Q: What does HSE06 give for Sr2(SO4)2·H2O in P3_1?
A: The calculated band gap is 7.56 eV.

Q: What does HSE06 give for MgZnGa2Al2Te2Se6 in C2?
A: The calculated band gap is 2.58 eV.

Task: estimate the r2SCAN result for CaZr8Mo4Sn3B20 in P-3m1.
Answer: calculated band gap 0.00 eV

Task: estimate the r2SCAN+rVV10 result for BaAg2GeS4 in I-42m.
Answer: calculated band gap 0.98 eV
Measurements on BaAg2GeS4 (I-42m) find a band gap of 2.12 eV (tetragonal).

Q: What does G0W0 with spin-orbit coupling give for Na2Ba3HgPo2Te2 in R-3m?
A: The calculated band gap is 2.12 eV.

Q: What does r2SCAN+rVV10 give for ZnInGa2As3Te in Pmn2_1?
A: The calculated band gap is 0.68 eV.

Q: What does HSE06 give for Sr3AlO4F in Pnma?
A: The calculated band gap is 5.97 eV.

Task: estimate the HSE06 result for MnAl31O47F in P1.
Answer: calculated band gap 4.66 eV